First-principles data

Task: estimate the r²SCAN on r²SCAN+rVV10 geometries result for a freestanding Hf0.5Zr0.5O2 membrane with (101) faces and 6 cation layers, derived from the tetragonal P42/nmc polymorph (indexed on a 3.6 × 3.6 × 5.2 Å cell, Hf and Zr in alternate planes, with 2 H2O taken up on each face, doped with 1 Sr for Hf and 1 O vacancy per 45 Å² cell, dopants in the second cation layer at the face with the higher vacuum level before doping) (remark: not checked against measurements; includes a lasting rearrangement of the host; sensitive to the arrangement of H).
Answer: vacuum-level step of the doped film minus that of the undoped film (each as the originally higher-level face minus the other) -1.54 eV

Task: estimate the r²SCAN+rVV10 result for PH3 on the α-cristobalite SiO2(101) facet with 4.9 OCH3 moieties per nm² (coverage 0.61 × 10¹⁴ cm⁻², molecular state).
Answer: E_def(surface) 0.06 eV, energy cost of distorting the adsorbate from its free geometry to its adsorbed geometry 0.00 eV, adsorbate-surface interaction energy E_int at the adsorbed geometry -0.26 eV, nonlocal dispersion component of E_ads -0.17 eV, adsorption ΔZPE 0.05 eV and highest harmonic wavenumber of the adsorbate 2415 cm⁻¹

Q: What does r²SCAN+rVV10 give for single-layer NbOBr2 with the NbOI2-type structure (at +2% strain along the metal-oxygen chain axis with the other axis held, uniform polarization reversal at fixed lattice, at the transition state) (remark: not checked against measurements)?
A: The length of the shortest Nb–O bond at the 6-coordinated Nb site is 1.80 Å, the maximum Nb-O distance for Nb with 6 neighbors is 2.15 Å, the length of the shortest Nb–Br bond at the 6-coordinated Nb site is 2.58 Å and the maximum Nb-Br distance for Nb with 6 neighbors is 2.68 Å.

Q: What does r²SCAN + T-matrix give for Pb_In in indium gallium zinc oxide in R3m (ordered host, defect in charge state +1) (remark: not checked against measurements; the defect's scattering is probably a little low; a charged defect's resonance can depend on the cell's size; the real, disordered material conducts heat much less well)?
A: The minimum resonant phonon-scattering frequency, sharp or broad, from the phase shifts δ(ω) is 2.2 THz.

Q: What does LC-ωPBE-D3(BJ)/SMD//B3LYP-D4 give for the GeF3-NH2 + H2O reaction (aq, Ge–N cleavage, cluster model of oxidized Ge nitride surface) (+3 explicit H2O, pure H2O, associative) (remark: this method missed its lab check)?
A: The relative Gibbs energy of TS4 (Ge-O bond forming, 25 °C, separated reactants = 0) is -44.6 kJ/mol, the ΔG(INT4) vs. separated reactants (adduct, 25 °C) is -79.4 kJ/mol, the Gibbs energy of the fifth transition state relative to the separated reactants, Ge-N breaks and H transfer, 25 °C is 1.1 kJ/mol and the relative Gibbs energy of the post-reaction complex (25 °C, separated reactants as zero) is -87.0 kJ/mol.

Q: What does r²SCAN + harmonic transition-state theory give for He interstitial migration in trimolybdenum silicide in Pm-3n (at 1 bar He, assuming a dilute solution and no compound formation) (remark: not checked against measurements)?
A: The base-10 logarithm of the permeability in atoms per meter per second at 100 °C is -63.9, the base-10 logarithm of the permeability in atoms per meter per second at 400 °C is -28.3 and the base-10 logarithm of the permeability in atoms per meter per second at 800 °C is -11.7.

Q: What does DD-RSH-CAM give for Pt_Cd in wurtzite cadmium selenide?
A: The nearest-neighbor Pt-Se distance (charge state +1) is 2.48 Å, the magnitude of the Pt displacement from its lattice site for defect charge +1 is 0.02 Å, the nearest-neighbor Pt-Se distance (charge state 0) is 2.51 Å, the magnitude of the Pt displacement from its lattice site for defect charge 0 is 0.24 Å, the nearest-neighbor Pt-Se distance (charge state -1) is 2.47 Å and the magnitude of the Pt displacement from its lattice site for defect charge -1 is 0.43 Å.

Q: What does r²SCAN+rVV10//rev-vdW-DF2 give for the reaction Hf(N(CH3)2)3(Cp)* → Hf(cyclo[CCHCHCHCH])(N(CH3)2)3* + H* on Si-terminated HfSi(210) (axes b < c < a) (remark: the same calculation in rev-vdW-DF2 missed its lab check)?
A: The E_TS − E_IS, with the adsorbed reactant as initial state is 0.78 eV and the transition-state energy referenced to the vapor-phase reactant is -1.02 eV.

Q: What does DFT-LDA give for substitutional Mn on Ti sites at the (131) twin boundary in C54 TiSi2 (2.74 solute atoms per nm², with a the shortest axis and c the longest) (remark: the functionals differ on the solute's moment)?
A: The Mn impurity moment is 0.00 μB.

Task: estimate the r2SCAN meta-GGA result for an added Rh atom in a-Zn2SiO4 (net charge 0, mean of the cells) (remark: not checked against measurements; a learned potential made the glass; a lower path may be missing; the glass settles at the lowest site, which raises the barrier).
Answer: energy barrier to migrate 10 Å from the most stable site 2.09 eV

Task: estimate the RPBE on rescaled rev-vdW-DF2 geometries result for inward diffusion of F at the Si-terminated TaSi2(10-12) surface (the most weakly bound atom of an adsorbed layer of 4.9 F atoms/nm² (5 per cell), with the others left on the surface, from its most stable site on the surface to that up to 2.15 Å deep) (remark: not checked against measurements).
Answer: overall ΔE‡ (no ZPE correction) 3.91 eV

Q: What does HSE06 on r²SCAN geometries give for a hydroxyl's O at an O vacancy holding two H (charge +2) in amorphous Ga-Zn-O with Ga:Zn = 5:1 (remark: such values missed their lab check; a learned potential made the glass)?
A: The site-averaged magnitude of C_Q for ¹⁷O (8 sites) is 6.32 MHz, the unsigned ¹⁷O QCC (C_Q), min. over 8 sites is 3.41 MHz, the greatest magnitude of C_Q = e²qQ/h for ¹⁷O among 8 sites is 8.30 MHz and the 1σ dispersion in the magnitude of C_Q (e²qQ/h) for ¹⁷O over 8 sites is 1.46 MHz.

Q: What does vdW-DF2 give for NH2 adsorbed on the clean ZrN(100) surface (coverage 0.73 × 10¹⁴ cm⁻², molecular state)?
A: The shortest N_ads–Zr_surf bond distance is 2.43 Å.

Task: estimate the optB86b-vdW on r²SCAN geometries result for interstitial In in ZrC in Fm-3m (remark: not checked against measurements; it pushes an atom of C off its site).
Answer: In defect formation energy (reference: elemental bulk In) 8.34 eV

Q: What does vdW-DF2 give for GaMe3 adsorbed on bare tetragonal W2N(001), of the β-Mo2N type (coverage 0.68 per nm², reacted: split into GaCH3 (on W) and 2 × CH3 (on W), 2 Ga-C bonds opened) (remark: the same calculation in r2SCAN+rVV10 missed its lab check; the surface is metastable, as it has a lower form; other products may be lower)?
A: The energy change on reactive adsorption of the gas-phase molecule (negative if exothermic) is -2.66 eV.

Q: What does HSE06 hybrid DFT give for an H interstitial near where SiO2 meets the (1-100) face of GaN (3.3 Å inside a-SiO2 from interface 1, coordinated by 1 O (q = +1) or 1 Si (q = -1)) (remark: one site in one model; one charge is only metastable; its depth differs with its charge; this method missed its lab check)?
A: The E_t − E_v (+1/-1), a-SiO2 is 4.24 eV and the E_C − E_t (+1/-1, a-SiO2) is 3.24 eV.

Task: estimate the binary-encounter-Bethe (BEB) theory on G0W0 levels//ωB97X-D3(BJ) result for gaseous Ni(CO)3(N2) (name: tricarbonyl(dinitrogen)nickel) (remark: not checked against measurements).
Answer: total EI cross section (70 eV) 15.2 Å², total EI cross section (100 eV) 15.9 Å², total EI cross section (200 eV) 14.3 Å², total EI cross section (500 eV) 9.42 Å² and total EI cross section (1000 eV) 6.02 Å²

Q: What does ωB97M-V/SMD//B3LYP-D4 give for the reaction of H3PO4 with Si(OSiH3)F2–OSiH3 (model compound for SiO2) that cleaves the Si–O linkage in aqueous solution (2 additional explicit water molecules, 1 M etchant, associative mechanism) (remark: this method missed its lab check)?
A: The free energy of the pre-reaction complex with respect to the isolated reactants at 25 °C is 26.6 kJ/mol, the ΔG(INT1, adduct) at 25 °C relative to separated reactants is 28.9 kJ/mol, the Gibbs free energy of the second intermediate (adduct) relative to the separated reactants at 25 °C is 52.3 kJ/mol, the free energy of the third transition state (Si-O bond breaking) with respect to the isolated reactants at 25 °C is 59.2 kJ/mol and the relative Gibbs energy of the post-reaction complex (25 °C, separated reactants as zero) is 31.8 kJ/mol.

Q: What does r2SCAN meta-GGA give for vacancy-mediated N diffusion on the O sublattice in cubic yttrium oxide (path: the lowest for long-range travel, charge -1) (remark: a rival form or path lies close; not checked against measurements)?
A: The E_m(ΔV/V_0 = -1.5%, hydrostatic strain) is 2.114 eV, the E_m(ΔV/V_0 = +1.5%, hydrostatic strain) is 2.076 eV, the E_m at -2% biaxial (001) in-plane strain, most favourable orientation is 2.029 eV, the E_m at +2% biaxial (001) in-plane strain, most favourable orientation is 2.019 eV, the minimum hopping barrier among orientations at ε = -1% under uniaxial stress σ ∥ [110] is 2.089 eV and the minimum hopping barrier among orientations at ε = +1% under uniaxial stress σ ∥ [110] is 2.075 eV.

Task: estimate the r²SCAN on HSE06 geometries result for Hg_Hf in monoclinic hafnium oxide in P21/c (charge -3, spin 1/2, about C1 symmetry, nucleus: O with 3 Hf at 2.06 to 2.12 Å, 2.39 Å from the atom with the most spin) (remark: this charge is never the stable one; in a test radical the isotropic part was over 25% off the all-electron value).
Answer: ¹⁷O hyperfine coupling (A_xx + A_yy + A_zz)/3 -94.6 MHz and ¹⁷O anisotropic hfi parameter (A∥ − a)/2 -7.33 MHz

Q: What does HSE06 hybrid DFT give for the (Zn_Ga–Li_Ga) defect complex in wurtzite gallium nitride in P63mc (net magnetization 1 μB (q = 0), 2 μB (q = -1), metastable geometry for q = -1) (remark: from an extrapolated curve; such values missed their lab check)?
A: The Franck–Condon relaxation energy in charge state -1 after a vertical transition from charge state 0 is 1.02 eV and the Huang–Rhys S of the final charge state -1 after a vertical transition at the geometry of charge state 0 is 33.

Q: What does r2SCAN meta-GGA give for Fe diffusing by the vacancy mechanism in molybdenum disilicide in I4/mmm (Mo-site substitutional–vacancy pair, vacancy also on the Mo site)?
A: The Bader charge on Fe in the most stable configuration is 0.08 e, the magnetic moment of the iron atom in the minimum-energy configuration is 1.82 μB, the defect relaxation volume in the ground state is -6.4 Å3, the nearest iron-silicon separation in the lowest-energy state is 2.54 Å and the nearest iron-molybdenum separation in the lowest-energy state is 3.19 Å.

Q: What does G0W0@ωB97X-D3(BJ)//ωB97X-D3(BJ) give for gaseous N2H (name: diazenyl radical) (remark: not checked against measurements)?
A: The ionization energy of occupied level 7, counted from the highest, degenerate levels grouped is 21.8 eV, the ionization energy of occupied level 8, counted from the highest, degenerate levels grouped is 22.6 eV and the ionization energy of occupied level 9, counted from the highest, degenerate levels grouped is 33.2 eV.

Q: What does r²SCAN+rVV10 give for a C atom (bonded to O and 2 C, and to Ta of the surface; one of 2 alike) of intact adsorbed hexafluoroacetylacetone (enol) on clean Ta(110) (surface coverage 0.81 nm⁻²)?
A: The C–O bond length is 1.47 Å, the minimum C–C bond length is 1.50 Å, the max. C-C bond distance is 1.51 Å, the distance from adsorbate C to the bonded surface Ta atom is 2.20 Å and the height above the topmost non-hydrogen atom of the adsorbate-free surface is 2.0 Å.

Q: What does DFT (PBEsol) give for the band of the rock of CH3 bonded to N (mixed with the antisymmetric N-C stretch of CH3 bonded to N; the 3rd highest in wavenumber of 3 such; 2 modes per cell) at the reacting site before the step SiMe3* → SiMe2* + Me* (earlier: SiMe3(NMe2) dissociates at its bond to NMe2) on clean Ru(0001) (1.0 nm² surface cell) (remark: not checked against measurements)?
A: The absolute IR intensity A per cell (E-field perpendicular to the surface) is 0.0 km/mol.

Q: What does r²SCAN-D4/SMD//B3LYP-D4 with no outer waters and a literature proton hydration energy give for the aqueous reaction [In(C4H4O6)(H2O)4]+ + H2O ⇄ [In(C4H4O6)(OH)(H2O)4] + H+ (ligand, in any protonation state: L-tartrate) (remark: the same calculation in ωB97M-V/SMD missed its lab check; the method's mean absolute error on like measurements is 4.0 log units)?
A: The −log₁₀ K_a (T = 25 °C) is 1.0.

Task: estimate the PBEsol on HSE06 geometries result for S_O in ordered Hf0.5Zr0.5O2 in Pc (polar orthorhombic phase, Hf and Zr in alternate (001) planes, charge -1, spin 1/2, on the O site with 1 Hf and 2 Zr at a mean 2.11 Å, about C1 symmetry, nucleus: S with 2 Zr at 2.37 to 2.41 Å, 2 Hf at 2.47 to 3.00 Å and 2 O at 2.62 to 2.72 Å, part of the defect, 2.37 Å from the atom with the most spin).
Answer: ³³S nuclear quadrupole coupling constant -7.38 MHz and spin density integrated over the atom's Voronoi cell 0.012 electrons

Task: estimate the HSE06 hybrid DFT result for As on Ge's site next to interstitial H in rutile GeO2 in P42/mnm (charge +1, spin 1/2, about C1 symmetry, nucleus: As with 6 O at 1.80 to 2.21 Å, part of the defect and with the most spin) (remark: this charge is never the stable one).
Answer: ⁷⁵As nuclear quadrupole coupling constant -49.2 MHz, asymmetry parameter η 0.49, spin density integrated over the atom's Voronoi cell 0.318 electrons, s-orbital spin population in the atom's PAW sphere 0.300 electrons, net p-electron spin within the atom's projector augmented-wave sphere 0.030 electrons and integrated d spin density inside the atomic PAW sphere -0.002 electrons

Q: What does r2SCAN meta-GGA give for an O atom (bonded to 1 In and 2 Ga at 1.83 to 2.12 Å) (the lower in coupling of 2 such) in amorphous In-Ga oxide (In:Ga = 1:2) (defect-free, quenched sample 3) (remark: such values missed their lab check; a learned potential made the glass)?
A: The ¹⁷O QCC (C_Q) is 4.44 MHz and the electric field gradient asymmetry parameter is 0.62.

Task: estimate the r²SCAN with HSE06 band edges result for Rh on Si's site in diamond cubic Si in Fd-3m (remark: unreliable, as a larger cell changes the relaxation energy greatly).
Answer: relaxation energy for hole capture in charge state 0 0.22 eV

Task: estimate the r²SCAN+rVV10 on rescaled r²SCAN geometries result for the V_Si–He complex in rhodium silicide in Pnma (remark: not checked against measurements).
Answer: base-10 logarithm of the number of vacancies per host atom needed to bind half of the helium atoms at 100 °C -35.0, base-10 logarithm of the number of vacancies per host atom needed to bind half of the helium atoms at 400 °C -19.9 and base-10 logarithm of the number of vacancies per host atom needed to bind half of the helium atoms at 800 °C -12.9

Q: What does r²SCAN+rVV10 give for single-layer SiSe with the SnS-type structure (undisplaced configuration, polar-phase lattice constants) (remark: not checked against measurements; the gap closes away from the polar form, so it's sensitive to the k-mesh; the gap closes, so it's sensitive to the k-mesh)?
A: The E_tot w.r.t. the polar form is 1114.29 meV per 4-atom cell.